Simulation summary

With r2SCAN+rVV10, we obtain for the reaction H2O(g) → OH* + H* (dissociative adsorption; OH goes to the In atom and H to the P atom) at two bonded surface atoms (bare In and bare P) on clean InP(111)A-(2×2) surface (1.80 nm² simulation cell) a O-In distance at the transition state (a bond that the reaction forms) of 2.14 Å, a H-P distance at the transition state (a bond that the reaction forms) of 1.54 Å, a O-H distance at the transition state (a bond that the reaction breaks) of 1.56 Å and a lower bound on the transition state's imaginary frequency of 800 cm-1.